Calculated properties

a mean-field microkinetic model on r2SCAN+rVV10//rev-vdW-DF2 (worse than guessing on published processes) run on thermal ALD of RuAl on Al/Ru-terminated RuAl(110) from Ru(Me-amd)2(CO)2, then AlH(CH3)2, doses: 10 Pa for 2 s then 100 Pa for 10 s, with 5 s purges, Me-amd: N,N'-dimethylacetamidinate (remark: this model missed its lab check; the precursor already loosens a ligand as it lands; the model has no sink for the precursor's carbon, so any that stays limits growth; the slab's lower magnetic state isn't used; no growth of RuAl, with solid C favoured; that may be false, as this functional puts deposition too far uphill) finished: net Al growth per cycle (100 °C) = 0.00 atoms/nm², net Ru growth per cycle (100 °C) = 0.00 atoms/nm²